Simulation summary

[r2SCAN meta-GGA] amorphous InGaZnO_x (In/Ga/Zn molar ratio 1/1/4), O atom (bonded to 3 In and 2 Zn; to 3 In and 1 Zn without the defect; 2.72 Å from the defect) at interstitial H (charge -1; as H on metal; nearest metals In at 1.8 Å, Ga at 2.4 Å, Zn at 2.6 Å, Zn at 2.7 Å and Ga at 3.3 Å) (remark: not checked against measurements; a learned potential made the glass; usually not the lowest form at this charge; without the cell's charged background, about 0.2 eV higher per unit of positive charge; with the core hole its sign may differ): initial-state O 1s binding energy relative to the average for oxygen in the defect-free film = -0.18 eV, O 1s binding energy shift without final-state effects, relative to the same atom in the absence of the defect = -0.24 eV